Simulation summary

Within HSE06, Re substituting for Zr in tetragonal ZrO₂ (chemical potentials referenced to the elemental phases) (remark: a hybrid suits this metal reservoir poorly; not checked against measurements) is found to have a defect formation energy of the +3 charge state for EF at the valence band edge of -0.50 eV. Cd substituting for Zn in ZnTe (under the most favourable growth conditions for the dopant, Δμ_Cd = -1.03 eV and Δμ_Zn = -1.07 eV relative to the elemental phases) was studied in r²SCAN+rVV10 with HSE06 band edges (remark: not checked against measurements), where its defect formation energy of the 0 charge state for EF at the valence band edge equals 0.11 eV and its defect formation energy E^f for a mid-gap Fermi level equals 0.11 eV. Within r²SCAN with HSE06 band edges, Si substituting for Al in ordered In₀.₅Al₀.₅P in P-4m2 (under the most favourable growth conditions for the dopant, Δμ_Si = -0.25 eV and Δμ_Al = -1.38 eV relative to the elemental phases) (remark: the defect may not keep this charge in a larger cell; not checked against measurements) is found to have a defect formation energy of the -1 charge state for EF at the valence band edge of 3.92 eV. C substituting for Zn in ordered Mg₀.₅Zn₀.₅Se in P-4m2 (chemically ordered alloy, growth conditions giving the lowest formation energy, Δμ(C) = 0 eV, Δμ(Zn) = -1.59 eV with respect to elemental C and Zn) was studied in r²SCAN+rVV10 with HSE06 band edges (remark: not checked against measurements), where its defect formation energy of the +2 charge state for EF at the valence band edge equals 2.78 eV, its defect formation energy of the +1 charge state for EF at the valence band edge equals 3.77 eV, its defect formation energy of the 0 charge state for EF at the valence band edge equals 5.16 eV, its defect formation energy of the -1 charge state for EF at the valence band edge equals 7.30 eV, its defect formation energy of the -2 charge state for EF at the valence band edge equals 10.21 eV and its defect formation energy E^f for a mid-gap Fermi level equals 5.16 eV. Within HSE06, W on C's site in Si2CN4 in Aea2 (with the pure elements as reservoirs) (remark: a hybrid suits this metal reservoir poorly; not checked against measurements) is found to have a defect formation energy of the -2 charge state for EF at the valence band edge of 10.42 eV, a defect formation energy of the -3 charge state for EF at the valence band edge of 15.50 eV and a defect formation energy of the -4 charge state for EF at the valence band edge of 21.18 eV. Within r²SCAN+rVV10 with HSE06 band edges, K on In's site in zinc-blende InSb in F-43m (in the growth that favours it most, with chemical potentials relative to the elements of -1.29 eV for K and -0.41 eV for In) (remark: an unsure finite-size correction; not converged with the cell's size; not checked against measurements) is found to have a defect formation energy of the 0 charge state for EF at the valence band edge of 2.53 eV, a defect formation energy of the -1 charge state for EF at the valence band edge of 3.33 eV, a defect formation energy of the -2 charge state for EF at the valence band edge of 4.01 eV and a defect formation energy E^f for a mid-gap Fermi level of 2.53 eV. Within r²SCAN+rVV10 with HSE06 band edges, Mo on Sb's site in stibnite Sb2S3 in Pnma (on the 4c site with 5 S neighbours at a mean 2.70 Å, in the growth that favours it most, with chemical potentials relative to the elements of -1.92 eV for Mo and 0 eV for Sb) (remark: not checked against measurements) is found to have a defect formation energy of the -3 charge state for EF at the valence band edge of 6.57 eV and a defect formation energy E^f for a mid-gap Fermi level of 1.79 eV. Zn at an interstitial site in alpha-GeSe (chemical potentials referenced to the elemental phases) was studied in HSE06 (remark: a lower state may be missing; not checked against measurements), where its defect formation energy of the +2 charge state for EF at the valence band edge equals -0.52 eV. Ru substituting for Zr in Pb₂ZrTiO₆ in R3m (under the most favourable growth conditions for the dopant, Δμ_Ru = 0 eV and Δμ_Zr = -7.58 eV relative to the elemental phases) was studied in r²SCAN with HSE06 band edges (remark: not converged with the cell's size; not checked against measurements), where its defect formation energy of the -3 charge state for EF at the valence band edge equals 9.06 eV. Within r²SCAN with HSE06 band edges, La substituting for Ga in luzonite-type Ga₀.₇₅Al₀.₂₅As (chemically ordered alloy, growth conditions giving the lowest formation energy, Δμ(La) = -2.77 eV, Δμ(Ga) = -0.02 eV with respect to elemental La and Ga) (remark: not converged with the cell's size; not checked against measurements) is found to have a defect formation energy of the +1 charge state for EF at the valence band edge of 2.87 eV, a defect formation energy of the 0 charge state for EF at the valence band edge of 2.81 eV, a defect formation energy of the -2 charge state for EF at the valence band edge of 6.84 eV and a defect formation energy E^f for a mid-gap Fermi level of 2.81 eV. Within r²SCAN+rVV10 with HSE06 band edges, P substituting for Cd in ordered Mg₀.₇₅Cd₀.₂₅Te in P-43m (chemically ordered alloy, growth conditions giving the lowest formation energy, Δμ(P) = -0.01 eV, Δμ(Cd) = -0.94 eV with respect to elemental P and Cd) (remark: not checked against measurements) is found to have a defect formation energy of the +2 charge state for EF at the valence band edge of 0.62 eV, a defect formation energy of the +1 charge state for EF at the valence band edge of 0.81 eV, a defect formation energy of the 0 charge state for EF at the valence band edge of 2.33 eV, a defect formation energy of the -1 charge state for EF at the valence band edge of 3.89 eV, a defect formation energy of the -2 charge state for EF at the valence band edge of 6.01 eV and a defect formation energy of the -3 charge state for EF at the valence band edge of 8.63 eV. Within HSE06, Rh substituting for Zr in ordered Hf₀.₅Zr₀.₅O₂ in P2₁ (ordered alloy, chemical potentials referenced to the elemental phases) (remark: not converged with the cell's size; a hybrid suits this metal reservoir poorly; not checked against measurements) is found to have a defect formation energy of the +3 charge state for EF at the valence band edge of 7.96 eV. Within r²SCAN with HSE06 band edges, Pb on Mg's site in MgZnO2 in Pmc21 (an ordered alloy, in the growth that favours it most, with chemical potentials relative to the elements of 0 eV for Pb and -3.45 eV for Mg) (remark: the host itself is unstable; the chemical potentials are unsure; not checked against measurements) is found to have a defect formation energy of the +1 charge state for EF at the valence band edge of -0.88 eV, a defect formation energy of the 0 charge state for EF at the valence band edge of 1.08 eV and a defect formation energy E^f for a mid-gap Fermi level of 1.05 eV. Within r²SCAN with HSE06 band edges + a polaron self-interaction correction, N substituting for Se in ordered Mg₀.₂₅Zn₀.₇₅Se in P-43m (chemically ordered alloy, growth conditions giving the lowest formation energy, Δμ(N) = -1.03 eV, Δμ(Se) = -1.7 eV with respect to elemental N and Se) (remark: not checked against measurements) is found to have a defect formation energy of the 0 charge state for EF at the valence band edge of 2.88 eV. Within r²SCAN+rVV10 with HSE06 band edges + a hydrogenic model with r²SCAN's band mass, K at an interstitial site in CdTe (under the most favourable growth conditions for the dopant, Δμ_K = -1.55 eV relative to the elemental phase) (remark: a lower state may be missing; not checked against measurements) is found to have a defect formation energy of the 0 charge state for EF at the valence band edge of 1.59 eV. Within r²SCAN with HSE06 band edges, Br substituting for As in ordered Ga₀.₈₇₅Al₀.₁₂₅As in F-43m (ordered alloy, 16e, Ga×4 at 2.46 Å on average, optimal growth conditions for the defect, Δμ_Br = -1.56 eV, Δμ_As = -0.9 eV (elemental reference)) (remark: not checked against measurements) is found to have a defect formation energy of the +2 charge state for EF at the valence band edge of 0.40 eV and a defect formation energy E^f for a mid-gap Fermi level of 1.88 eV.